crystal  symmetry  functional  theoretical energy gap [eV]
monoclinic Cu₂ZrS₃  P2₁/m, monoclinic  HSE06+D3(BJ)  1.39